First-principles data

Ga₃RhLa₄ (Pmm2, No. 25)
functional: r2SCAN
Ga 4s PDOS per atom integrated over occupied states: 1.1
normalized first moment of the occupied Ga 4s projected density of states about EF: -5.99 eV
Ga 4p PDOS per atom integrated over occupied states: 2.1
normalized first moment of the occupied Ga 4p projected density of states about EF: -1.56 eV

Co₄Ti₂HfAs₄ (Pm, No. 6)
functional: r2SCAN
Hf 5d PDOS per atom integrated over occupied states: 3.2
normalized first moment of the occupied Hf 5d projected density of states about EF: -3.22 eV
Ti 3d PDOS per atom integrated over occupied states: 3.0
normalized first moment of the occupied Ti 3d projected density of states about EF: -2.22 eV
Co 3d PDOS per atom integrated over occupied states: 7.9
normalized first moment of the occupied Co 3d projected density of states about EF: -2.06 eV

Sn₂MnS₄ (Imma, No. 74)
functional: r2SCAN
Mn 3d PDOS per atom integrated over occupied states: 5.3
normalized first moment of the occupied Mn 3d projected density of states about EF: -3.32 eV
Sn 5s PDOS per atom integrated over occupied states: 1.6
normalized first moment of the occupied Sn 5s projected density of states about EF: -6.68 eV
Sn 5p PDOS per atom integrated over occupied states: 1.8
S 3p PDOS per atom integrated over occupied states: 4.7

Lu₂Ba₂O₅ (Ima2, No. 46)
functional: r2SCAN
Ba 5p PDOS per atom integrated over occupied states: 5.9
Ba 5p-band center vs. VBM (occupied states): -11.27 eV
Lu 5d PDOS per atom integrated over occupied states: 1.4
Lu 5d-band center vs. VBM (occupied states): -2.56 eV
Lu 4f PDOS per atom integrated over occupied states: 14
Lu 4f-band center vs. VBM (occupied states): -2.13 eV

YLa₂SbO₇ (Imma, No. 74)
functional: r2SCAN
La 5d PDOS per atom integrated over occupied states: 1.1
La 5d-band center vs. VBM (occupied states): -2.27 eV
La 4f PDOS per atom integrated over occupied states: 0.2
La 4f-band center vs. VBM (occupied states): -1.32 eV
Y 4d PDOS per atom integrated over occupied states: 1.2
Y 4d-band center vs. VBM (occupied states): -2.17 eV

Pd₆Ba₂AsP (R3̄m, No. 166)
functional: r2SCAN
Ba 5p PDOS per atom integrated over occupied states: 6.0
normalized first moment of the occupied Ba 5p projected density of states about EF: -13.65 eV
Pd 4d PDOS per atom integrated over occupied states: 9.4
normalized first moment of the occupied Pd 4d projected density of states about EF: -2.88 eV
As 4s PDOS per atom integrated over occupied states: 1.6
normalized first moment of the occupied As 4s projected density of states about EF: -11.91 eV

Ba2CdAl7 (P-4m2)
functional: r2SCAN
Ba 5p PDOS per atom integrated over occupied states: 5.9
normalized first moment of the occupied Ba 5p projected density of states about EF: -13.54 eV
Cd 4d PDOS per atom integrated over occupied states: 9.9
normalized first moment of the occupied Cd 4d projected density of states about EF: -9.20 eV
Al 3p PDOS per atom integrated over occupied states: 2.5
normalized first moment of the occupied Al 3p projected density of states about EF: -2.71 eV

monoclinic FeGe
functional: r2SCAN
Fe 3d PDOS per atom integrated over occupied states: 6.8
normalized first moment of the occupied Fe 3d projected density of states about EF: -2.87 eV
Ge 4s PDOS per atom integrated over occupied states: 1.5
normalized first moment of the occupied Ge 4s projected density of states about EF: -9.31 eV
Ge 4p PDOS per atom integrated over occupied states: 2.9
normalized first moment of the occupied Ge 4p projected density of states about EF: -4.15 eV

La6IrZn5 (Cmmm)
functional: r2SCAN
Zn 3d PDOS per atom integrated over occupied states: 9.9
normalized first moment of the occupied Zn 3d projected density of states about EF: -7.24 eV

AgPd₄V (Pmmm, No. 47)
functional: r2SCAN
V 3d PDOS per atom integrated over occupied states: 3.7
normalized first moment of the occupied V 3d projected density of states about EF: -1.88 eV
Pd 4d PDOS per atom integrated over occupied states: 9.3
normalized first moment of the occupied Pd 4d projected density of states about EF: -2.79 eV
Ag 4d PDOS per atom integrated over occupied states: 9.8
normalized first moment of the occupied Ag 4d projected density of states about EF: -4.48 eV

face-centered cubic Al
functional: r2SCAN
Al 3p PDOS per atom integrated over occupied states: 2.1
normalized first moment of the occupied Al 3p projected density of states about EF: -4.54 eV

BiYb₂Cs₂As (P4mm, No. 99)
functional: r2SCAN+rVV10
Cs 5p PDOS per atom integrated over occupied states: 5.9
Cs 5p-band center vs. VBM (occupied states): -10.83 eV
Yb 5d PDOS per atom integrated over occupied states: 1.5
Yb 4f PDOS per atom integrated over occupied states: 13.9
Yb 4f-band center vs. VBM (occupied states): -0.07 eV
Bi 6s PDOS per atom integrated over occupied states: 1.6

ZnCdCs₂Sb₂ (Ibam, No. 72)
functional: r2SCAN+rVV10
Cs 5p PDOS per atom integrated over occupied states: 6.0
normalized first moment of the occupied Cs 5p projected density of states about EF: -9.81 eV
Cd 4d PDOS per atom integrated over occupied states: 10
normalized first moment of the occupied Cd 4d projected density of states about EF: -8.96 eV
Zn 3d PDOS per atom integrated over occupied states: 10
normalized first moment of the occupied Zn 3d projected density of states about EF: -7.10 eV

Y₃LaTe₄ (Cmmm, No. 65)
functional: r2SCAN+rVV10
Te 5p PDOS per atom integrated over occupied states: 4.5
normalized first moment of the occupied Te 5p projected density of states about EF: -4.53 eV

Ac₂LaRb₃Se₆ (C2/m, No. 12)
functional: r2SCAN+rVV10
Rb 4p PDOS per atom integrated over occupied states: 6.0
Rb 4p-band center vs. VBM (occupied states): -9.96 eV
La 5d PDOS per atom integrated over occupied states: 1.7
La 4f PDOS per atom integrated over occupied states: 0.2
La 4f-band center vs. VBM (occupied states): -0.48 eV
Ac 6d PDOS per atom integrated over occupied states: 1.8

CuAgSbO₄ (Imma, No. 74)
functional: r2SCAN+U
Ag 4d PDOS per atom integrated over occupied states: 9.9
Ag 4d-band center vs. VBM (occupied states): -1.49 eV
Cu 3d PDOS per atom integrated over occupied states: 9.2
Cu 3d-band center vs. VBM (occupied states): -4.01 eV
Sb 5s PDOS per atom integrated over occupied states: 0.8
Sb 5s-band center vs. VBM (occupied states): -9.18 eV